{"formula": "GaAs(110) with one OH on each surface Ga atom and one H on each surface As atom", "case": "Cl atom (in Cl3Ti; bonded to Ti; accepting an H bond from O; one of 3 alike) of the adsorbed product of the step O-H* + TiCl4 → O-TiCl3* + HCl, adsorbed at a surface density of 0.74 × 10¹⁴ per cm²", "xc": "PBEsol ΔSCF on r²SCAN+rVV10 geometries", "remark": "its lab check passed, but had no case like this; the surface is metastable, as it has a lower form; the product may have lower forms", "Cl 2p3/2 BE (vs. E_vac of the adsorbate-free surface, one-point calibration to experiment) [eV]": 204.17}
{"formula": "alpha-Al2O3", "sg": "R-3c", "case": "Zn on Al's site next to Zn on Al's site, charge -1, spin 1/2, about C1 symmetry, nucleus: Zn with 6 O at 1.92 to 2.16 Å, part of the defect, 2.08 Å from the atom with the most spin", "xc": "HSE", "remark": "HSE06, which gave the structure, may spread the hole too far", "⁶⁷Zn quadrupolar coupling constant CQ [MHz]": 20.2, "nuclear quadrupole coupling asymmetry η": 0.32, "N↑ − N↓ in the atom's Voronoi cell [electrons]": 0.071, "site-projected net spin of s character (PAW sphere) [electrons]": -0.010, "spin-up minus spin-down p occupation in the atom's PAW sphere [electrons]": -0.012, "integrated d spin density inside the atomic PAW sphere [electrons]": 0.093}
{"formula": "Ta3N5", "sg": "#63", "case": "Co_{Ta}, Wyckoff position 4c, 6-fold coordinated by N, mean distance 2.08 Å, elemental reservoirs", "xc": "r²SCAN with HSE06 band edges", "remark": "not checked against measurements", "E_form (EF at midgap) [eV]": 6.25, "most stable charge state with the Fermi level at midgap [e]": 2}
{"formula": "NO on Ru(0001) + 1.9 chd/nm² precoverage", "case": "1.59 nm² cell, chd: 1,3-cyclohexadiene", "xc": "rev-vdW-DF2", "remark": "this method missed its lab check on clean surfaces; the clean surface's cell may differ in width", "E_ads − E_ads(clean surface), positive if weaker [eV]": -0.19}
{"formula": "α-cristobalite SiO2(101) surface with 4.9 NH2/nm²", "case": "band of the free N-H stretch of weakly hydrogen-bonded NH2 bonded to Hf and Si (one mode per cell) at the reacting site after the step N-H* + HfCl4 → N-HfCl3* + HCl, A_cell = 1.6 nm²", "xc": "HSE06-D3(BJ)", "remark": "not checked against measurements; one of several forms of this termination; the product may have lower forms", "IR band intensity per simulation cell (electric field along the surface normal) [km/mol]": 12}
{"formula": "the second intermediate in the aqueous cleavage of the Si-O bond of Si(OSiH3)F2-OSiH3 (a cluster model of SiO2) by water", "case": "6 further explicit waters, in pure water, associative path; at this point: adduct", "xc": "B3LYP-D4/C-PCM", "Si(central)–O(leaving) bond length [Å]": 1.660}
{"formula": "undercoordinated C site (three Si neighbors, one dangling bond) to which Br has been added near the boundary between SiO2 and the polar planes of 4H-SiC", "case": "depth 0.9 Å in the 4H-SiC, SiO2 on C-face (000-1), interface 2", "xc": "HSE", "remark": "one site in one model; its depth differs with its charge", "net spin polarization N↑ − N↓ in charge state 0 [μB]": 0.00, "shortest bond length of the Br atom, to C, charge state 0 [Å]": 1.943, "IAO partial charge on Br (charge state 0) [e]": 0.13}
{"formula": "β-Si3N4 (0001) with surface densities of 6.0 nm⁻² for NH2 and 6.0 nm⁻² for NH", "case": "N atom (in C4H12N2Sb; bonded to 2 C and Sb; one of 2 alike) of the adsorbed product of the step N-H* + Sb(NMe2)3 → N-Sb(NMe2)2* + HNMe2, adsorbed at a surface density of 0.67 × 10¹⁴ per cm²", "xc": "r²SCAN on r²SCAN+rVV10 geometries", "remark": "the product may have lower forms", "net Bader charge of the nitrogen atom in the ground state [e]": -1.25}
{"formula": "TaCl5 on fluorinated β-Ga2O3(010) (2.9 terminal F and 8.7 bridging F per nm²)", "case": "undissociated, 0.73 molecules/nm²", "xc": "HSE06-D3//r²SCAN+rVV10", "remark": "not checked against measurements; the surface is metastable, as it has a lower form", "adsorption energy, negative when adsorption is favourable [eV]": -2.07}
{"formula": "InAl3P4", "sg": "#215", "case": "Co_{i}, ordered alloy, chemical potentials referenced to the elemental phases", "xc": "HSE", "remark": "a lower state may be missing; a hybrid suits this metal reservoir poorly; not checked against measurements", "E_form (EF at midgap) [eV]": 0.93, "most stable charge state with the Fermi level at midgap [e]": 1, "E_form at the VBM (q = +2) [eV]": -0.81, "E_form at the VBM (q = +1) [eV]": -0.27, "E_form at the VBM (q = 0) [eV]": 1.67}
{"formula": "gaseous PtBr2", "case": "name: platinum dibromide", "xc": "binary-encounter-Bethe (BEB) theory on G0W0 levels//ωB97X-D3(BJ)", "remark": "not checked against measurements", "electron-impact total ionization cross section (TICS) at 100 eV [Å²]": 14.0, "electron-impact total ionization cross section (TICS) at 200 eV [Å²]": 10.9, "electron-impact total ionization cross section (TICS) at 500 eV [Å²]": 6.28, "electron-impact total ionization cross section (TICS) at 1000 eV [Å²]": 3.78}
{"formula": "aqueous scission of the aluminum–oxygen bond in AlCl2(H2O)-OAl(OH)2(H2O) (a molecular model for Al2O3) by HF in the presence of H3O⁺", "case": "pathway with the new ligand coordinating to the metal first, 3 additional explicit waters, preformed etchant complex at 1 mol/L", "xc": "LC-ωPBE-D3(BJ)/SMD//B3LYP-D4", "remark": "this method missed its lab check; includes the metal's uptake of water; the metal may hold too few waters; forms with a further bridge, which can be much lower, were left out", "reactant-complex free energy at 25 °C, referenced to the free reactants [kJ mol⁻¹]": -77.6, "Gibbs energy of activation for TS1 measured from the separated reactants (Al-F formation and H transfer, 25 °C) [kJ mol⁻¹]": -43.0, "ΔG(INT) relative to isolated reactants (bond unbroken, new metal-bound group other than H₂O, T = 25 °C) [kJ mol⁻¹]": -100.9, "Gibbs free energy of TS2 (Al–O bond cleavage) relative to the separated reactants at 25 °C [kJ mol⁻¹]": -55.7, "G(product complex) − G(separated reactants) at 25 °C [kJ mol⁻¹]": -67.4}
{"formula": "an α-In2Se3-type monolayer of In2S2Se (S-In-S-In-Se from the bottom)", "case": "the polar form is the one with its fourfold metal below, in the reversed form with its fourfold metal above, on the polar form's lattice", "xc": "DFT-LDA", "remark": "not checked against measurements", "Ev vs. top-surface vacuum level [eV]": -5.571, "energy of the conduction band bottom with the top-side vacuum level set to zero [eV]": -4.180}
{"formula": "one additional Cl atom incorporated in an amorphous Ta75Si25 matrix", "case": "mean over sampled cells, zero-point vibrations neglected", "xc": "PBEsol on rescaled r²SCAN geometries", "remark": "not checked against measurements; for H in metallic glasses such barriers are mostly above the measured ones; a learned potential made the glass", "permeability activation energy EΦ per atom referenced to Cl2(g) [eV]": 2.79}
{"formula": "beta-Ga2O3 (C2/m) containing 3.2×10²¹ selenium atoms per cubic centimeter in place of 5.56% of its oxygen atoms", "case": "neutral dopant superlattice, 3 Ga nearest neighbors, 1 of them tetrahedrally coordinated, lattice fixed at the undoped r2SCAN value, without SOC", "xc": "r²SCAN", "remark": "not checked against measurements; the valence band edge is ill-defined", "theoretical second in-gap impurity band from the bottom, centroid E − E_VBM [eV]": 0.66, "theoretical lower edge of the second-lowest in-gap impurity band relative to the valence band maximum [eV]": 0.44, "theoretical top of the second-lowest impurity band in the band gap, measured from the valence band maximum [eV]": 0.87, "band filling of the second-lowest impurity band inside the gap [%]": 100, "Se character of the second-lowest impurity band in the band gap [%]": 35, "percentage of the second-lowest in-gap impurity band on the neighbors of Se [%]": 11}
{"formula": "amorphous indium gallium zinc oxide with an atomic ratio of In:Ga:Zn = 1:4:1", "case": "O atom (bonded to 1 In, 2 Ga and 1 Zn; to 2 Ga and 1 Zn without the defect; 3.16 Å from the defect) at an O vacancy with one H 3.1 Å away (charge -1; as H on metal; the missing O was bonded to 3 Ga; the metals nearest to the vacant site are Ga at 1.6 Å, Ga at 2.3 Å, Ga at 2.6 Å, Ga at 3.0 Å and Zn at 3.2 Å)", "xc": "HSE06 on r²SCAN geometries", "remark": "such values missed their lab check; a learned potential made the glass; it may ionize in a larger cell; metals trap two of the electrons, and in HSE06 such forms are almost never as stable as charge +1; includes a lasting rearrangement of the glass", "C_Q (e²qQ/h) of ¹⁷O [MHz]": -4.28}
{"formula": "chlorinated rutile TiO2(110), with 2.6 terminal Cl and 2.6 bridging Cl per nm²", "case": "intact adsorbed MeOH, adsorbed at a surface density of 0.87 × 10¹⁴ per cm²", "xc": "r²SCAN on r²SCAN+rVV10 geometries", "adsorbate-induced vacuum level shift relative to the adsorbate-free surface [eV]": -0.51}
{"formula": "polar orthorhombic HfO2", "sg": "#29", "case": "C_{O}-Y_{Hf} complex, lowest-energy configuration for each charge state", "xc": "r²SCAN", "remark": "not checked against measurements", "lowest diagonal component of the elastic dipole tensor in its principal axes, for charge state +1 and a Fermi level at the valence band edge (positive if it swells the crystal) [eV]": 8.5, "elastic dipole tensor, middle principal component, q = +1, EF at VBM, positive if the defect expands the lattice [eV]": 15.4, "largest elastic dipole eigenvalue at charge +1, Fermi energy at the valence-band maximum (positive if the lattice expands) [eV]": 23.7}
{"formula": "solid C8H18S2Te (SMILES CC(C)(C)S[Te]SC(C)(C)C)", "case": "molecular solid, C2/c, 2 f.u. per primitive cell", "xc": "rev-vdW-DF2", "remark": "this method missed its lab check on differences between like compounds", "ΔE_ZPE (gas minus crystal) [kJ mol⁻¹]": -2.9}
{"formula": "amorphous indium gallium zinc oxide with an atomic ratio of In:Ga:Zn = 1:1:2", "case": "Ga atom (bonded to 4 O; 3.13 Å from the defect) at an O vacancy (charge 0; the missing O was bonded to 1 In, 1 Ga and 2 Zn; nearest metals Ga at 1.6 Å, In at 1.6 Å, Zn at 2.7 Å, Zn at 2.9 Å and Ga at 3.1 Å)", "xc": "LAK on r²SCAN geometries", "remark": "such values missed their lab check; a learned potential made the glass", "⁷¹Ga QCC (C_Q) [MHz]": 22.3}
{"formula": "substitutional In at the Al site 4.2 Å below the Al/Ru-terminated RuAl(110) surface", "xc": "rev-vdW-DF2", "remark": "this method missed its lab check on pure metals", "E_subst for In replacing Al, with μ(In) = E(InH3, gas) − (3/2)E(H2, gas) and μ(Al) = E(solid Al) per atom [eV]": -0.05}
{"formula": "MgZnO2 in space group Pmc2₁ with 3.12% Al substitution on the Mg sublattice, 6.6×10²⁰ cm⁻³", "case": "ordered alloy, neutral dopants in a periodic supercell, undoped r2SCAN lattice parameters, without SOC", "xc": "r²SCAN", "remark": "not checked against measurements", "height of the Fermi level above the conduction band bottom [eV]": 0.748}
{"formula": "V_O near the orthorhombic Hf0.5Zr0.5O2(100)/amorphous Al2O3 interface", "case": "5.9 Å into orthorhombic Hf0.5Zr0.5O2 from interface 1, site bonded to 1 Hf + 2 Zr", "xc": "r²SCAN", "remark": "one site in one model; shallow levels aren't counted; the defect moves or rebonds away from this site", "thermodynamically stable charge state at EF = E_VBM of orthorhombic Hf0.5Zr0.5O2 [e]": 2, "favoured charge state with the Fermi level at the conduction band edge of orthorhombic Hf0.5Zr0.5O2 [e]": -2}
{"formula": "amorphous Al2O3 on amorphous InGaZnO4", "case": "Al atom (bonded to 4 O at 1.74 to 1.85 Å; 3.2 Å from the defect's centre; 1.0 Å into the amorphous Al2O3 from the interface) at an O vacancy with added H (charge +3; 0.4 Å into the amorphous InGaZnO4 from the interface) in a stack", "xc": "r²SCAN ΔSCF on HSE06 geometries", "remark": "atoms' shifts narrowly missed their lab check; one small model of the interface; includes a wider rearrangement of the stack; an unsure alignment; atoms move off their sites; the passivant doesn't stay bonded at the defect; the frozen core made Al's shifts 12% off in test molecules", "Al 2p core-level shift (CLS) referenced to the same atom in the defect-free cell [eV]": 1.60}